Calculated properties

amorphous oxide of In and Zn in the atomic ratio 5:1, O atom (bonded to 4 In; 3.60 Å from the defect) at an O vacancy with one H 2.8 Å away (charge -1; as H on metal; the missing O was bonded to 3 In; the metals nearest to the vacant site are In at 1.5 Å, In at 1.9 Å, In at 2.3 Å, In at 2.8 Å and In at 3.4 Å)
functional: DFT-r2SCAN
remark: such values missed their lab check; a learned potential made the glass; metals trap two of the electrons, and in HSE06 such forms are almost never as stable as charge +1
quadrupole coupling C_Q of ¹⁷O: -2.39 MHz
field-gradient asymmetry η: 0.68

amorphous oxide of In and Ga in the atomic ratio 1:2, O atom (bonded to 2 In and 1 Ga; 2.67 Å from the defect) at interstitial H (charge -1; as H on metal; nearest metals Ga at 1.6 Å, In at 1.9 Å, Ga at 2.9 Å, Ga at 3.3 Å and In at 3.6 Å)
functional: DFT-r2SCAN
remark: such values missed their lab check; a learned potential made the glass; usually not the lowest form at this charge
quadrupole coupling C_Q of ¹⁷O: 4.45 MHz
field-gradient asymmetry η: 0.40

hexagonal MoTe2, I_Te, μi = μi(pure element) for every species
functional: DFT-HSE06
remark: not checked against measurements
formation energy with Fermi level in mid gap: 0.95 eV
most stable charge with Fermi level in mid gap: 1 e
formation energy with Fermi level at valence band top (charge +1): 0.34 eV
formation energy with Fermi level at valence band top (charge 0): 1.12 eV
formation energy with Fermi level at valence band top (charge -1): 2.19 eV

Ta2N in No. 162, dissolved Ge, rich limits from the elemental reference phases or the onset of spontaneous vacancy formation, neglecting secondary compound phases
functional: optB86b-vdW on r²SCAN geometries
remark: the same calculation in r2SCAN missed its lab check
equilibrium activation energy of diffusion by Ta vacancies, from its most stable site (Ta-rich): 5.48 eV
equilibrium activation energy of diffusion by Ta vacancies, from its most stable site (N-rich): 3.83 eV

2H-MoS2 (P63/mmc) with Ta on 3.12% of the Mo sites (5.8×10²⁰ cm⁻³), bulk layered crystal, periodic array of neutral dopants, at the undoped r2SCAN+rVV10 lattice, no spin-orbit coupling
functional: r²SCAN on r²SCAN+rVV10 geometries
remark: the same calculation in HSE06 missed its lab check
optical effective mass along c (undoped host with as many holes in rigid bands): 1.10 m_e
optical effective mass perpendicular to c (undoped host with as many holes in rigid bands): 0.759 m_e

wurtzite BeO, F_O, N↑ − N↓ equivalent to 0 μB at q = +1 and 1 μB at q = 0
functional: HISS
remark: one charge is never the lowest (negative U); this method missed its lab check
transition level above valence band (+1/0): 9.06 eV
transition level below conduction band (+1/0): 1.78 eV

silicon (100) surface, initially bare with p(2×2) buckled dimers, after adsorption of 5.1 × 10¹⁴ HCl molecules/cm², simulation cell with a 1.18 nm² cross-section parallel to the surface
functional: r²SCAN+rVV10
remark: a rebuilt layer, which a real surface needn't reach
number of broken back bonds in the cell: 3

the first intermediate in the aqueous cleavage of the Si-N bond of Si(NH2)(OH)2-NH2 (a cluster model of silicon nitride) by water (helped by NH3), 3 further explicit waters, etchant at 1 mol/L, associative path; at this point: adduct
functional: B3LYP-D4/C-PCM
Si-N distance (bond to the leaving group): 2.080 Å

elementary step CCCH(O)O* + * → CCCHO* + O* on Ir(100)
functional: rev-vdW-DF2
remark: this method missed its lab check
activation barrier from the adsorbed reactant: 0.17 eV

Si DB backed by three Si atoms near the Si(001)/HfO2 interface, 0.6 Å into the Si from interface 1, the upper (001) face of Si against HfO2, total charge +1, reaction: Si-H → bare Si + H in a nearby bond
functional: r²SCAN + harmonic transition-state theory
remark: one path at one site in one model; only H's modes are counted; no tunnelling; the same calculation in HSE06 missed its lab check
kinetic isotope effect on the reverse rate, hydrogen over deuterium (at 125 °C): 1.7
kinetic isotope effect on the reverse rate, hydrogen over deuterium (at 400 °C): 1.5

bare p(2×2)-reconstructed Si0.5Ge0.5(100) surface with buckled dimers, one impact of a neutral 50 eV Ar atom, incident along the normal, aimed at a point 0.1 Å from the highest atom, which is Ge, on a line that passes 0.09 Å from Ge at the top and 1.84 Å from Ge 1.7 Å below the top, slab at 0 K, depths below the host's highest atom, negative above it
functional: r²SCAN molecular dynamics
remark: one trajectory, not a mean
kinetic energy of the slab (at 0.8 fs): 0.00 eV
kinetic energy of the slab (at 5 fs): 0.00 eV
kinetic energy of the slab (at 9.2 fs): 0.00 eV
kinetic energy of the slab (at 13.5 fs): 0.06 eV
kinetic energy of the slab (at 18.2 fs): 3.58 eV
kinetic energy of the slab (at 19.3 fs): 8.58 eV

H interstitial in the interfacial region of HfO2 on In-terminated (001) InAs, 6.2 Å into the InAs from interface 1, the upper cation-terminated (001) face of InAs against HfO2, bonded to 1 As at charge +1, bonded to 1 In at charge -1
functional: DFT-HSE06
remark: one site in one model; shallow levels aren't counted
stable charge across the gap of InAs: 1 e

AlN(0001), with three F for every four top Al atoms, reaction Al(OCH3)2* + F* + Si(CH3)3(OCH3)(g) → Al(OCH3)3* + SiF(CH3)3(g) at a top Al atom (originally bonded to 3 N and 3 F), 1.33 nm² cell
functional: HSE06-D3(BJ)//r²SCAN+rVV10
remark: not checked against measurements; a state may be metastable; the polar slab has an unscreened field
reaction energy of the ligand's uptake: -0.49 eV

amorphous oxide of In and Ga in the atomic ratio 2:1, O atom (bonded to 1 In and 2 Ga; 3.51 Å from the defect) at an O vacancy (charge +2; the missing O was bonded to 3 In; nearest metals In at 2.2 Å, In at 2.3 Å, In at 2.5 Å, In at 3.4 Å and In at 3.4 Å)
functional: HSE06 on r²SCAN geometries
remark: such values missed their lab check; a learned potential made the glass; the sign means little, as η is near 1
quadrupole coupling C_Q of ¹⁷O: -4.95 MHz

4H-SiC(0001) with every top-layer Si capped by one OH, reaction O-H* + TiCl4 → O-TiCl3* + HCl (first ligand exchange), calculated in a cell of 0.98 square nanometers
functional: transition-state theory on RPBE//r²SCAN+rVV10
remark: r2SCAN+rVV10 missed its lab check on barriers; a higher saddle may lie on the way; on the hexagonally stacked one of this polytype's two terraces
log10 of the rate of crossing the barrier in s⁻¹ (from the gas at 1 Torr, per free site, 100 °C): -28.1
log10 of the rate of crossing the barrier in s⁻¹ (from the gas at 1 Torr, per free site, 200 °C): -22.2
log10 of the rate of crossing the barrier in s⁻¹ (from the gas at 1 Torr, per free site, 300 °C): -18.4
log10 of the rate of crossing the barrier in s⁻¹ (from the gas at 1 Torr, per free site, 400 °C): -15.7

free-standing h-BN monolayer with one six-membered ring removed, plus one Ca adatom
functional: HSE06+rVV10 on r²SCAN+rVV10 geometries
remark: the same calculation in r2SCAN+rVV10 missed its lab check
binding energy (at its deepest site, against the free atom, positive if bound): 5.95 eV
energy relative to an adatom on the pristine sheet (at its deepest site): -5.73 eV

rutile SnO2 in P42/mnm, Mg on Sn's site, net spin 3 μB at charge +1 and 2 μB at charge 0
functional: HISS
remark: the same atoms are lower as another defect; the spin is unsure; this method missed its lab check
transition level above valence band (+1/0): 1.11 eV
transition level below conduction band (+1/0): 2.94 eV

reaction Zr(CH3O)(MeCp)2(CH3)(g) + 3 Al(CH3)3(g) → ZrAl3(s) + 11/3 cyclo[C(CH2)CHCHCHCH](g) + CO(g) + 25/2 H2(g)
functional: r²SCAN+rVV10//rev-vdW-DF2
remark: this method missed its lab check, putting depositions too far uphill
electronic reaction energy: 14.10 eV
reaction free energy with each gas at 1 bar (200 °C): 5.08 eV
reaction free energy with each gas at 1 bar (300 °C): 3.67 eV
reaction free energy with each gas at 1 bar (400 °C): 2.24 eV

anatase TiO2 (I41/amd) with Ge on 6.25% of the Ti sites (1.8×10²¹ cm⁻³), periodic array of neutral dopants, at the undoped r2SCAN lattice, no spin-orbit coupling
functional: DFT-r2SCAN
remark: not checked against measurements
band velocity relative to the undoped band's (corrected for the array's band folding, conduction band, at the level that one electron per dopant would reach): 0.99
spectral weight kept by the unfolded band (conduction band, at the level that one electron per dopant would reach): 89 %
share of the band on Ge (conduction band, at the level that one electron per dopant would reach): 0.0 %
share of the band on the replaced atom before doping (conduction band, at the level that one electron per dopant would reach): 6.0 %

CH3C(O)CHCHCHCH adsorbed on the Pt (111) facet
functional: RPBE//rev-vdW-DF2
remark: the same calculation in rev-vdW-DF2 missed its lab check
formation energy (against CH4(g), H2O(g) and H2(g)): 7.77 eV

gas-phase oxygen transfer Ir(acac)(cod) + N2O → IrO(acac)(cod) + N2, acac: acetylacetonate, cod: 1,5-cyclooctadiene
functional: ωB97M-V//ωB97X-D3(BJ)
remark: this method missed its lab check on transition metals' reaction enthalpies; strong spin-orbit coupling is left out
reaction enthalpy at 298 K: -37.3 kJ/mol
Gibbs energy of reaction at 100 °C and 1 bar: -48.8 kJ/mol
Gibbs energy of reaction at 200 °C and 1 bar: -51.5 kJ/mol
Gibbs energy of reaction at 300 °C and 1 bar: -54.4 kJ/mol
Gibbs energy of reaction at 400 °C and 1 bar: -57.2 kJ/mol

bare TiN(100), surface Ti atom (bonded to 5 N, and to C of the adsorbate; 0.1 Å above the adsorbate-free surface's top heavy atom) beside the adsorbed product of the step AlMe2(OiPr) → AlMe(OiPr)* + Me*, coverage 0.86 per nm²
functional: r²SCAN on r²SCAN+rVV10 geometries
remark: the program warned about the relaxation's electronic state; the product may have lower forms
Bader charge of Ti (ground state): 1.91 e
Bader charge of Ti (with the core hole, counting its charge): 1.52 e

the intermediate in the aqueous oxidation of the Si-H bond of Si(SiH3)2(OH)-H (a cluster model of silicon) by H2O2 with HF, 3 further explicit waters, etchant at 1 mol/L, its parts already together, multistep oxidation; at this point: adduct
functional: B3LYP-D4/C-PCM
Si-H distance (bond to the leaving group): 1.491 Å

hydroxylated (0001)-oriented α-Al2O3 slab with 5.1 singly coordinated and 5.1 bridging OH groups per nm², surface O atom (bonded to H and Al, and to B of the adsorbate; accepting an H bond from O; 0.1 Å below the adsorbate-free surface's top heavy atom; one of 2 alike) beside reacted BCl3 (split into BCl2 (on O) and Cl (on Al)), coverage 0.73 × 10¹⁴ cm⁻²
functional: r²SCAN on r²SCAN+rVV10 geometries
remark: other products may be lower
Bader charge of O (ground state): -1.48 e
Bader charge of O (with the core hole, counting its charge): -0.91 e
range of the initial-state O 1s shifts over the like atoms (highest less lowest): 0.20 eV

H3PO4-assisted hydrolysis of the Si–O bond in the SiO2 cluster model SiF3-OSi(OSiH3)3 in aqueous solution, associative attack at 1 molar etchant, with 3 more water molecules included explicitly
functional: PBE0-D3(BJ)/SMD//B3LYP-D4
remark: this method missed its lab check
Gibbs energy barrier at 25 °C (largest rise from the reactants or any minimum reached first): 34.2 kJ/mol
log10 of the Eyring rate per bond in s⁻¹ (25 °C, 1 mol/L of etchant): 6.8

an extra Mg atom in amorphous La2O3, charge +2, mean over cells
functional: DD-PBE0 on r²SCAN geometries
remark: not checked against measurements; a learned potential made the glass; may be too low, as a lower state was found; a lower path may be missing
barrier to migrate 10 Å from its lowest site: 3.30 eV

pre-reaction complex of the gas-phase ligand exchange NiHCl + AlH3 → NiH2 + AlH2Cl, 2S+1 = 3
functional: ωB97X-D3(BJ)
entropy at 298 K and 1 bar relative to the separated reactants: -146.4 J/(mol K)
Ni-Al distance (additional bond between the two reactants): 2.46 Å
Ni-Al Mayer bond order (additional bond between the two reactants): 0.48
H-Al distance (additional bond between the two reactants): 1.76 Å
H-Al Mayer bond order (additional bond between the two reactants): 0.46
total Hirshfeld charge on the first reactant's atoms: 0.00 e

rocksalt-structured GaN with 8.33% of its cation sites taken by Be and 8.33% by Sn, fully relaxed, single Ga40Be4Sn4N48 SQS
functional: HSE06 on r²SCAN+rVV10 geometries
remark: not checked against measurements
highest filled level relative to the wurtzite phase's (aligned at the anions): -0.08 eV
lowest empty level relative to the wurtzite phase's (aligned at the anions): -0.48 eV

bare Co(0001) slab, Cl atom (in BCl2; bonded to B, and to Co of the surface; one of 2 alike) of the adsorbed product of the step BCl3 → BCl2* + Cl*, coverage 1.19 × 10¹⁴ cm⁻²
functional: PBEsol ΔSCF on r²SCAN+rVV10 geometries
remark: its lab check passed, but had no case like this; the product may have lower forms
core-level Cl 2p3/2 binding energy (from the Fermi level, calibrated to one measured line): 199.12 eV

Cu on Si's site near the interface of pseudomorphic Si0.75Ge0.25 on Si(001), 2.0 Å deep on the Si side of interface 1, 4 Si bonds at the site
functional: DFT-HSE06
remark: one site in one model
net spin moment (charge state -3): 0.00 μB
length of the Cu atom's shortest bond, to Si (charge state -3): 2.247 Å
intrinsic atomic orbital (IAO) charge of the Cu atom (charge state -3): 0.65 e

the reaction Al(CH3)3* → Al(CH3)2* + CH3* on Ru(0001) precovered with 5.9 Cl per nm², 1.02 nm² cell
functional: harmonic transition-state theory on r²SCAN+rVV10//rev-vdW-DF2
remark: the same calculation in rev-vdW-DF2 missed its lab check on clean surfaces' barriers; may be too fast, as any rise to the separated fragments isn't counted
log10 of the forward rate constant in s⁻¹ (200 °C): 11.0
log10 of the forward rate constant in s⁻¹ (300 °C): 11.3
log10 of the forward rate constant in s⁻¹ (400 °C): 11.6
log10 of the reaction probability per collision from the gas (300 °C, if the layer doesn't block it): 0.0

the reaction Zr(CH3O)(MeCp)* → Zr(MeCp)* + CH3O* on Si-terminated ZrSi2(021) (axes c < a < b)
functional: RPBE//rev-vdW-DF2
activation barrier from the adsorbed reactant: 0.45 eV